First-principles data

1. NiV2O6 in P-1, (110) surface, ending in O over half a plane of O, O, V and V2O2, from the bulk band edges: HSE06 ionization potential 9.13 eV
2. barium copper oxide (BaCu2O3) in Cmmm, (111)-oriented surface, terminated by O over Cu, from the bulk band edges: HSE06 ionization potential 4.89 eV